HSE06 predicts that Si_{B} in BaBi2B4O10 in P21/c, No. 14 (4e site (0.22, 0.58, 0.33)) has a trap level Et − Ev (+/-) of 3.77 eV and a trap depth Ec − Et (+/-) of 0.93 eV.
r2SCAN with HSE06 band edges gives Ti_{i} in Zr3TiO8 in I-42m, No. 121 (remark: further charges may be stable) a trap level Et − Ev (2+/+) of 3.74 eV, a trap depth Ec − Et (2+/+) of 1.39 eV, a trap level Et − Ev (+/0) of 4.00 eV and a trap depth Ec − Et (+/0) of 1.13 eV.
r2SCAN+rVV10 with HSE06 band edges predicts that Br on Se's site in rock-salt PbSe in Fm-3m (remark: further charges may be stable) has a trap level Et − Ev (+/0) of 0.72 eV and a trap depth Ec − Et (+/0) of 0.00 eV.
r2SCAN with HSE06 band edges gives interstitial Li in CuPN2 in I-42d a trap level Et − Ev (+/0) of 3.23 eV and a trap depth Ec − Et (+/0) of 0.05 eV.
r2SCAN predicts that Nb_{Hf}–C_{O} in monoclinic hafnia in P21/c, No. 14 has a trap level Et − Ev (4+/3+) of 1.54 eV, a trap level Et − Ev (3+/2+) of 1.59 eV, a trap level Et − Ev (2+/-) of 1.87 eV, a trap level Et − Ev (-/2-) of 4.27 eV and a trap level Et − Ev (2-/3-) of 4.69 eV.
r2SCAN predicts that F_{i}–Ge_{Si} in 4H-silicon carbide in P63mc, No. 186 has a trap level Et − Ev (+/-) of 0.47 eV.
r2SCAN with HSE06 band edges gives v_{In} in In2SnO5 in Cmcm, No. 63 (remark: further charges may be stable) a trap level Et − Ev (2+/+) of 0.82 eV, a trap depth Ec − Et (2+/+) of 2.10 eV, a trap level Et − Ev (+/0) of 1.68 eV, a trap depth Ec − Et (+/0) of 1.24 eV, a trap level Et − Ev (0/2-) of 1.77 eV and a trap depth Ec − Et (0/2-) of 1.15 eV.
r2SCAN with HSE06 band edges predicts that O vacancy in WO3 in P21/c (site 4e at 0.25 0.18 0.49) (remark: further charges may be stable) has a trap level Et − Ev (2+/+) of 3.02 eV, a trap depth Ec − Et (2+/+) of 0.07 eV and a trap depth Ec − Et (+/0) of 0.02 eV.